First-principles data

Formula; System; Functional; Remark; Result
scission of the Si-N bond of Si(NH₂)₂F-N(SiH₃)₂ (a Si3N4 model cluster) by H₂PO₄⁻ in aqueous solution; 3 extra explicit H2O, [etchant] = 1 M, associative pathway; ωB97M-V/SMD//B3LYP-D4; this method missed its lab check; "free energy of the pre-reaction complex with respect to the isolated reactants at 25 °C 22.3 kJ mol⁻¹; Gibbs free energy of the first transition state (Si-O bond formation and H transfer) relative to the separated reactants at 25 °C 32.3 kJ mol⁻¹; Gibbs energy change from the separated reactants to the first intermediate (adduct) at 25 °C -13.5 kJ mol⁻¹; ΔG‡(TS2, H transfer) measured from the separated reactants at 25 °C 2.1 kJ mol⁻¹; second-intermediate free energy referenced to the free reactants (adduct, 25 °C) -16.7 kJ mol⁻¹; free energy of the third transition state (Si–O bond forming, hydrogen transfer) with respect to the isolated reactants at 25 °C 0.4 kJ mol⁻¹"
Mo/β-Si₃N₄(0001) (single adatom, clean surface); -; transition-state theory on rev-vdW-DF2 with r²SCAN+rVV10's prefactor; "the same calculation in r2SCAN+rVV10 missed its lab check on barriers; the surface is metastable, as it has a lower form"; "adatom hop rate per path along the easy diffusion direction at 25 °C 5.1e-35 s⁻¹; adatom hop rate per path along the easy diffusion direction at 100 °C 1.4e-25 s⁻¹; adatom hop rate per path along the easy diffusion direction at 250 °C 7.7e-15 s⁻¹; adatom hop rate per path along the easy diffusion direction at 400 °C 7e-09 s⁻¹"
HfF4(100) with one added HfF4 unit; reaction Hf(HCOO)2* + 2 F* → HfF2(HCOO)2(g) at the added Hf atom (originally bonded to 6 F), 1.52 nm² cell; rev-vdW-DF2//r²SCAN+rVV10; not checked against measurements; energy to desorb the etch product 2.64 eV
near-interface Si dangling bond with three Si back-bonds at HfO₂/Si(001); 0.7 Å into the Si from interface 2, the lower (001) face of Si against HfO2, total charge 0, reaction: Si• + HF → Si-F + H; r²SCAN+rVV10; "one path at one site in one model; a carrier stays in the bands, so the reacting atoms have another charge; not checked against measurements"; reaction energy for infinitely separated reactants and products -0.23 eV
Mg adatom on Al(100); -; transition-state theory on RPBE with r²SCAN+rVV10's prefactor; the same calculation in r2SCAN+rVV10 missed its lab check on barriers; "adatom hop rate per path along the easy diffusion direction at 25 °C 460000 s⁻¹; adatom hop rate per path along the easy diffusion direction at 100 °C 1.3e+07 s⁻¹; adatom hop rate per path along the easy diffusion direction at 250 °C 5.9e+08 s⁻¹; adatom hop rate per path along the easy diffusion direction at 400 °C 4.9e+09 s⁻¹"
amorphous 1:2:1 indium-gallium-zinc oxide; "O atom (bonded to 2 In and 2 Ga; 3.90 Å from the defect) at interstitial H (charge +1; as a hydroxyl; nearest metals Zn at 2.4 Å, Ga at 2.4 Å, In at 2.6 Å, In at 2.6 Å and In at 2.7 Å)"; r2SCAN; "such values missed their lab check; a learned potential made the glass"; "nuclear quadrupole coupling constant C_Q of ¹⁷O 4.39 MHz; η_Q 0.47"
GaP; substitutional O on the P site adjacent to substitutional S on the P site, charge +1, spin 1/2, about Cs symmetry, nucleus: S with 4 Ga at 2.42 to 2.46 Å, part of the defect, 2.46 Å from the atom with the most spin; PBEsol on HSE06 geometries; "this charge is never the stable one; the isotropic part lacks core polarization"; "isotropic ³³S hyperfine constant 19.2 MHz; anisotropic ³³S hyperfine parameter b (A∥ = a + 2b) 3.86 MHz"
fluorinated (0001)-oriented alpha-phase Al₂O₃, fluorine areal density 15.3×10¹⁴ cm⁻²; ligand transfer F* + SnCl4 → Cl* + SnFCl3, which hands Cl to a top Al atom (originally bonded to 3 O and 3 F), 1.37 nm² slab cell; r²SCAN+rVV10; "not checked against measurements; a surface atom is also pulled from its site"; energy change from the separated reactants to the products as adsorbed, desorption not included 2.17 eV